compound & symmetry & method & number of electrons per f.u. not assigned to any atom \\
\hline
CaLa$_{2}$YCo & #123 & r2SCAN meta-GGA & 0.13 \\
Y$_{5}$Cu$_{2}$Ga & #140 & r2SCAN meta-GGA & 0.15 \\
Sc6NiRh2 & Fmmm & r2SCAN meta-GGA & 0.37 \\
Zr$_{4}$RuCu & #65 & r2SCAN meta-GGA & 0.31 \\
Y6AlS4 & Cmcm & r2SCAN meta-GGA & 0.17 \\
Y$_{8}$CoGa$_{2}$ & #12 & r2SCAN meta-GGA & 0.19 \\
Sc$_{2}$HfZr$_{4}$ & #160 & r2SCAN meta-GGA & 0.13 \\
Sc$_{8}$CO$_{3}$S$_{3}$ & #166 & r2SCAN meta-GGA & 0.20 \\
HfTi2Sn & Cmcm & r2SCAN meta-GGA & 0.20 \\
ScHf$_{2}$Ti$_{3}$ & #189 & r2SCAN meta-GGA & 0.20 \\
Sc$_{5}$Au$_{3}$ & #193 & r2SCAN meta-GGA & 0.06 \\
Zr$_{5}$Ni & #123 & r2SCAN meta-GGA & 0.18 \\